- orthorhombic Ba1 Ca2 S4 Zn1 (No. 63): r²SCAN mean electron mass 0.46 m_e
- monoclinic Ba3 O9 Pu2 Sr1 (No. 12): r²SCAN mean electron mass 40.00 m_e
- corundum-type Mg₄Ta₂O₉ (No. 165): r²SCAN mean electron mass 1.40 m_e
- monoclinic Ag2 Cd1 Se2 Si1 Te2 (No. 5): r²SCAN+rVV10 mean electron mass 0.13 m_e
- Ba3CoPu2O9 (P-3m1): r²SCAN+U mean electron mass 31.00 m_e
- tetragonal Cl3 Eu1 Fr1 (No. 127): r²SCAN+rVV10 mean electron mass 0.37 m_e
- monoclinic Na1 P2 (No. 12): r²SCAN mean electron mass 0.42 m_e
- hexagonal In1 Mn1 S7 Y3 (No. 173): r²SCAN mean electron mass 2.30 m_e
- triclinic C₁₅H₁₀N₂OS (No. 2): r²SCAN+rVV10 mean electron mass 26.00 m_e
- monoclinic Cs8 Fe2 O7 (No. 14): r²SCAN+U mean electron mass 0.53 m_e
- monoclinic Br5 Rb2 Tl3 (No. 12): r²SCAN+rVV10 mean electron mass 1.10 m_e
- Ga4CO4 (Cmc21): r²SCAN mean electron mass 0.30 m_e
- monoclinic Na3 Se6 Sm2 Tm1 (No. 12): r²SCAN+rVV10 mean electron mass 0.50 m_e
- monoclinic Ac2 Ni1 O6 Pb1 (No. 12): r²SCAN+U mean electron mass 0.44 m_e
- trigonal Eu3 N8 O6 P6 (No. 147): r²SCAN mean electron mass 0.91 m_e
- cubic F6 Li1 Mo1 Rb2 (No. 225): r²SCAN+U mean electron mass 26.00 m_e